Simulation summary

[DD-r2SCANH] CaSnO₃ (space group P2₁/c, monoclinic): calculated widest gap near the Fermi level = 5.439 eV, calculated gap between filled and empty levels = 5.439 eV [expt.: CaSnO3 (perovskite, Pnma): optical gap 4.44 eV]
[r²SCAN] Mg2GaAl2InO8 (space group Cm): volume = 10.4 Å³ per atom
[r2SCAN+SOC] Sc₄AsTe₃(100) (space group I4/mmm, tetragonal), film 8.5 angstroms in thickness: work function = 3.18 eV
[PBEsol] NdRu₂Si₂ (space group I4/mmm, tetragonal), La substituting for Nd, sublattice concentration 1/5: density of states within about 0.4 eV of the Fermi level = 1.317 states/eV per atom, spin polarisation near the Fermi level = 62.03 %, net spin moment of the cell = 12.86 μB, largest spin moment on one atom = 2.962 μB
[r2SCAN+rVV10] CuHg₂BS₄(100) (space group I4̄, tetragonal), film 5.4 angstroms in thickness: electron affinity = 3.65 eV
[r²SCAN] K2HfNbO6 (space group Fm-3m), Ba substituting for K, 1 in 8: substitution energy = -4.88 eV
[PBEsol] tetragonal LaNbO₄, Ru substituting for Nb, sublattice concentration 1/8: substitution energy = 7.83 eV
[optB86b-vdW] HfNbCSn, (101̄0)-oriented film, approximately 8 Å thick, with Pb on the outermost Sn sites: density of states within about 0.2 eV of the Fermi level = 0.734 states/eV per atom
[EAM (force field)] Zr₄CoAg (space group P4/mmm, tetragonal): volume = 19.9 Å³ per atom
[r²SCAN] MgCd2Y3PtCu2 (space group Amm2): density of states within about 0.4 eV of the Fermi level = 0.770 states/eV per atom, energy of mixing from Mg3Y3PtCu2 and Cd3Y3PtCu2 in the P-62m structure = -7.975 meV/atom
[r²SCAN] CuTa₂O₆ (space group Immm, orthorhombic), Ag substituting for Cu (site 2 of 2), sublattice concentration 1/4: largest spin moment on one atom = 0.675 μB
[r²SCAN] InGa2BAs4 (space group Cm), (010) surface, 5.9 Å film: electron affinity = 4.91 eV